* Rb3Ce2ThTe6 (space group C2/m): r²SCAN+rVV10 volume 39.3 Å3/atom
* Mg2Ir3Sn (space group R-3m): r²SCAN volume 17.6 Å3/atom
* K3Ac(BO3)2 (space group P-3m1): r²SCAN volume 16.4 Å3/atom
* Ba2Ag3InBi4 (space group P-4m2): r²SCAN+rVV10 volume 30.2 Å3/atom
* EuNiB3O7 (space group Cmme): r²SCAN+U volume 8.9 Å3/atom
* Cs2LiPuCl6 (space group Fm-3m): r²SCAN+rVV10 volume 29.0 Å3/atom
* LiAuPo (space group F-43m): r²SCAN volume 24.3 Å3/atom
* LiRh(SO4)2 (space group C2/m): r²SCAN volume 11.0 Å3/atom
* Tl3YNp2Se6 (space group C2/m): r²SCAN+rVV10 volume 29.6 Å3/atom
* Y4N2S3 (space group C2/c): r²SCAN volume 19.9 Å3/atom
* PtAg4Au (space group C2/m): r²SCAN volume 16.9 Å3/atom
* Y5Co2Ag2 (space group P-1): r²SCAN volume 23.5 Å3/atom
* Zr2FeRh (space group P4/mmm): r²SCAN volume 17.0 Å3/atom
* CsLiHgTe2 (space group I-4m2): r²SCAN+rVV10 volume 33.1 Å3/atom
* SnSb2F8 (space group C2/m): r²SCAN+rVV10 volume 16.4 Å3/atom
* KNaLi2(SO4)2 (space group P2_12_12_1): r²SCAN volume 12.9 Å3/atom
* Sc6CSb2 (space group Fm-3m): r²SCAN volume 20.4 Å3/atom
* KYGe2O6 (space group C2/c): r²SCAN volume 14.4 Å3/atom
* Sr3Rh2Au2Ge4 (space group Immm): r²SCAN volume 21.9 Å3/atom
* CaAc2B10O19 (space group C2): r²SCAN volume 10.7 Å3/atom
* Sc2Nb2C3 (space group C2/m): r²SCAN volume 13.7 Å3/atom
* Mg2Co5GaSi2 (space group P4/mbm): r²SCAN volume 12.6 Å3/atom
* PbCuScSe3 (space group Cmcm): r²SCAN volume 22.5 Å3/atom
* Sr4HfTi3O12 (space group Cmmm): r²SCAN volume 12.5 Å3/atom